Simulation summary

We ran DFT (PBE) on PdAgAl4 (space group P4/mmm) and found that its ΔH$_{f}$ is -0.15 eV/atom.

When vacancy-ordered double perovskite cesium hexaiodozirconate is calculated with r2SCAN meta-GGA, the volume is 45.9 Å^3/atom.

We ran r2SCAN+rVV10 on InGaZnO4 (space group R3m) (-0.8% biaxial strain in the (0001) plane) and found that its volume is 11.5 Å^3/atom.

We ran RPBE on a 2D slab of tungsten molybdenum telluride (WMoTe$_{4}$) and found that its EA is 3.67 eV.

We ran DFT (PBE) on Tl2InBi3 (space group P-3m1) and found that its density of states N(E) averaged over approximately E$_{F}$ ± 0.2 eV is 0.537 states/eV per atom.

When scandium indium gallium nitride (Sc$_{2}$InGa$_{2}$N$_{5}$) (space group #166) ((0001) biaxial strain, ε = +2.25%) is calculated with DFT (PBE), the a-axis length is 3.234 Å, the cell parameter along the c axis is 38.02 Å, the ρ$_{calc}$ is 5.992 g/cm^3, the mean nearest-neighbor separation is 2.237 Å, the minimum distance from In to its nearest neighbors is 2.344 Å and the maximum distance from In to its first-shell neighbors is 2.344 Å.

When gold copper antimonide (Au$_{3}$Cu$_{5}$Sb$_{8}$) (space group #164) is calculated with SevenNet-0 (machine-learned potential), the ΔH$_{f}$ is -0.01 eV/atom.

When cobalt tantalum vanadium oxide (Co$_{2}$Ta$_{2}$VO$_{8}$) (space group #15) is calculated with r2SCAN meta-GGA, the magnetic moment is 0.00 μB per atom.